La2Pd4Si4ON (P4/mmm); r2SCAN meta-GGA; heat of formation: -1.20 eV atom⁻¹